orthorhombic Nb3Mo2C (Cmcm) by DFT (r2SCAN) => net spin moment 0.00 μB/atom
monoclinic FeTiAsSe2 (Pm) by r2SCAN+rVV10 => calculated band-gap energy 0.00 eV
orthorhombic Al2IrO5 (Pnna) by DFT (r2SCAN) => ρ_calc 7.13 g/cm^3, energy above the lowest-energy combination of other phases 190 meV atom⁻¹, cohesive energy per atom 5.80 eV per atom
ilmenite-type calcium metaplumbate (R-3) by DFT (r2SCAN) => volume 14.5 Å³/atom
1T-titanium ditelluride (P-3m1) by rev-vdW-DF2 => formation energy from the elements -0.71 eV per atom; vs measured: formation enthalpy = -50.9 kcal/mol
orthorhombic NiPtS2 (Pmna) by r2SCAN+rVV10 => volume 16.9 Å³/atom
CrS (C2/c) by DFT (r2SCAN) => bulk modulus B 72 GPa
orthorhombic Ga7Al4As11 (Imm2) by DFT (r2SCAN) => bulk modulus B 74 GPa
tetragonal CoAl2Se4 (P-42m) by r2SCAN+rVV10 => largest local moment 2.21 μB, magnetization 0.00 T, energy of the lowest non-ferromagnetic order relative to the ferromagnetic state -21 meV per magnetic atom
Ba2Nb2O5 (P21) by the learned potential PET-MAD, at its own relaxed structure and not DFT's => equilibrium volume predicted by a machine-learned interatomic potential 16.83 Å³/atom, formation energy from a machine learning potential at its own optimized geometries -2.806 eV per atom, formation energy with respect to competing phases, with relaxations and energies from the same ML interatomic potential 121 meV atom⁻¹
orthorhombic Ba3ScRhBi4 (P212121) by DFT (r2SCAN) => ρ_calc 7.20 g/cm^3, energy above the lowest-energy combination of other phases 195 meV atom⁻¹, cohesive energy per atom 3.55 eV per atom, electronic DOS g(E_F) 0.40 per eV per atom
trigonal Ba4Sr2Ir3Ta3O18 (P-3m1) by DFT (r2SCAN) => calculated band-gap energy 1.99 eV
CaYNiF7 (Pca21) by r2SCAN+U => largest local moment 1.75 μB, magnetization 0.00 T, energy of the lowest non-ferromagnetic order relative to the ferromagnetic state -10 meV per magnetic atom
triclinic Zr2TiO6 (P-1) by DFT (r2SCAN) => formation energy from the elements -3.59 eV per atom
Ca2MnRuO6 (P21/c) by hybrid DFT (HSE06) => calculated band-gap energy 0.00 eV
monoclinic GaMo3N5 (Cm) by DFT (r2SCAN) (remark: the magnetic order is undecided) => largest local moment 0.56 μB, magnetization 0.02 T, abs(P(E_F)) 24 %, energy of the lowest non-ferromagnetic order relative to the ferromagnetic state 0.0 meV per magnetic atom